- Sn3CO8 (C2): r²SCAN (remark: doubtful: it includes the strain energy of another functional's geometry) formation energy -1.5 eV per atom
- MgCdSe2 (P3m1), P3m1-ordered, unlike-pair fraction 25%: PET-OMat-S (machine-learned potential) formation energy -0.9 eV per atom
- TiMo3Ru4 (Cmmm): GGA-PBE formation energy -0.1 eV per atom
- BaSrNb2O6 (Fm-3m): GGA-PBE formation energy -2.8 eV per atom
- PbGe2Si3N8 (Pm): MACE-MPA-0 (machine-learned potential) formation energy -0.3 eV per atom
- Sb2Te3 (R-3m): LDA formation energy -0.1 eV per atom; vs experiment: formation enthalpy -0.117 eV/atom (rhombohedral, 298 K)
- Pb2HfRuO6 (C2/m): LAK (remark: doubtful: it includes the strain energy of another functional's geometry) formation energy -2.1 eV per atom
- C40 TaSi2 (P6222): PET-OMAD-S (machine-learned potential) formation energy -0.6 eV per atom; vs experiment: formation enthalpy -28 kcal/mol (approximate value)
- Lu2MnO4 (P4/ncc): PBE+U formation energy -3.3 eV per atom
- La2CdGe (Amm2): PET-OMat-S (machine-learned potential) formation energy -0.6 eV per atom
- Li6SbBi (R-3m): r²SCAN formation energy -0.7 eV per atom
- TaAgAl2 (I4/mmm): PET-OMat-S (machine-learned potential) formation energy 0.1 eV per atom